formula, case, method, remark, reaction energy for dissociation at 0 K [eV]
the gas-phase dissociation CH2I2⁺ (rearranged) → CH2I⁺ + I, -, ωB97M-V//ωB97X-D3(BJ), not checked against measurements, 1.35
gas-phase dissociation GaH(OMe)2⁺ (rearranged) → GaH(OMe) + OCH3⁺ (rearranged), -, ωB97M-V//ωB97X-D3(BJ), not checked against measurements, 2.16
gas-phase dissociation Ru(PhEt)(dmbd)⁺ → Ru(PhEt)⁺ + dmbd, "PhEt: ethylbenzene, dmbd: 2,3-dimethylbutadiene", ωB97M-V//ωB97X-D3(BJ), not checked against measurements, 3.50
gas-phase dissociation MgCl(OSiMe3)⁻ → MgCl⁻ + OSiMe3, -, ωB97M-V//ωB97X-D3(BJ), not checked against measurements, 4.10